Calculated properties

* SbI3Cl7F (P1, no. 1): DFT-LDA (remark: doubtful: it includes the strain energy of another functional's geometry) alloy formation enthalpy from the P-1 parent compounds SbI3Cl8 and SbI3F8 -6.250 meV per atom
* SbI3Cl5F3 (P1, no. 1): PBE+D3(BJ) (remark: doubtful: the cell and its end members may not have kept one structure) alloy formation enthalpy from the P-1 parent compounds SbI3Cl8 and SbI3F8 26.75 meV per atom